Simulation summary

Crystal  Space group  Method  Remark  Result  lab value
orthorhombic SnO2  Pnma, No. 62  DFT (LDA)  doubtful: it includes the strain energy of another functional's geometry  heat of formation -1.9 eV atom⁻¹  SnO2 (tetragonal, P42/mnm): formation enthalpy = -580.7 kJ/mol, or -2.006 eV/atom (298 K)
monoclinic Li2Sc2STe3  C2, No. 5  DFT-r2SCAN  -  calculated Eg^dir 2.280 eV  -